Simulation summary

crystal; symmetry; theory; result
D022 titanium trialuminide; -; r²SCAN; "density of states within about 0.2 eV of the Fermi level 0.406 states/eV per atom; mean Fermi velocity 5.041 10⁵ m/s; Drude plasma energy (mean over directions) 4.418 eV; Drude plasma energy (in the basal plane) 4.549 eV; resistivity times mean free path, ρλ (mean over directions) 14.30 10⁻¹⁶ Ω m²; resistivity times mean free path, ρλ (in the basal plane) 13.97 10⁻¹⁶ Ω m²"
YScGa2N4; P4mm, #99; PBEsol; lowest optical phonon at the zone centre (negative if imaginary) -221.2 cm⁻¹